Calculated properties

Compound	Space group	experiment	Method	Theoretical electronic band gap [eV]
NTaTi	#123	-	HSE06	0.00
Cl$_6$CoTlV	#5	-	r²SCAN+U+rVV10	1.50
C$_{13}$H$_{11}$N$_3$O$_2$S	#2	-	HSE06	4.01
Ba$_2$SiTe$_4$	#11	-	GW (G0W0@r²SCAN)	2.32
In$_2$S$_5$Sn$_2$	#12	-	HSE06	0.85
Ba$_6$Bi$_2$O$_{18}$Te$_3$	#71	-	HSE06	3.15
Ag$_2$Ba$_6$IrPt	#146	-	r²SCAN	0.00
AgScSe$_2$	#113	-	HSE06	1.37
AlF$_6$Fe	#148	-	HSE06	5.62
Ag$_2$O$_6$Pd$_2$Rh	#12	-	HSE06	0.00
IrF$_4$ (iridium(IV) fluoride)	#14	-	HSE06	2.05
Ba3BiP	Pnma	-	HSE06	1.24
KCo(HCO$_2$)$_3$ (potassium cobalt formate)	#15	-	HSE06	4.67
SiO2	C222	SiO2 (amorphous, fused silica): band gap = 9.0 eV (298 K)	HSE06	7.65
BeGeK$_2$Se$_4$	#82	-	HSE06	2.86
C$_{14}$H$_{15}$FN$_4$O$_4$	#2	-	r²SCAN+rVV10	3.23